DFT results

Sc2GeSiO7 (Cm) | r2SCAN+rVV10 (remark: doubtful) | hole eff. mass (directional harmonic avg.) 2.974 m_e
Pb2GaNbO6 (Amm2, no. 38) | r2SCAN | hole eff. mass (directional harmonic avg.) 0.598 m_e | Voigt–Reuss–Hill shear modulus 40.93 GPa | VRH Young's modulus 110.5 GPa
Rh2O3(II)-type In2O3, +6.75% [010]/[100] shear strain | PBE (remark: doubtful) | hole eff. mass (directional harmonic avg.) 2.765 m_e
MoS2, sheet, +3% biaxial strain in its plane | LDA | hole eff. mass (directional harmonic avg.) 2.238 m_e | strain-induced change in total energy 25.68 meV/atom | average in-plane stress (tensile positive) 4.829 N/m
SnGeSiTe6 (Cc) | PBE | hole eff. mass (directional harmonic avg.) 0.396 m_e
ScTaPd2Si2 (R3m, no. 160) | BLYP | hole eff. mass (directional harmonic avg.) 0.974 m_e
Mg2Zn3O5 (R3m) | PBE | hole eff. mass (directional harmonic avg.) 0.811 m_e
lonsdaleite (C) (P63/mmc), -1% biaxial strain in the (0001) plane | PBEsol | hole eff. mass (directional harmonic avg.) 0.448 m_e | strain-induced change in total energy 4.560 meV/atom | avg. in-plane stress (+ = tension) -14.12 GPa; vs observed: unstrained C (diamond, Fd-3m): hole mass 0.75 m_e (Hall effective mass)
hexagonal La2O3 (P-3m1) | PBE (remark: doubtful) | hole eff. mass (directional harmonic avg.) 1.889 m_e
PbSiI6 (C2, no. 5) | PBE+D3(BJ) | hole eff. mass (directional harmonic avg.) 0.846 m_e
Cd7S5Se2 (I-4m2, no. 119), +3.38% [001]/[110] shear strain | LDA | hole eff. mass (directional harmonic avg.) 0.212 m_e
SnGe3SSe3 (R3m) | r2SCAN (remark: doubtful) | hole eff. mass (directional harmonic avg.) 0.176 m_e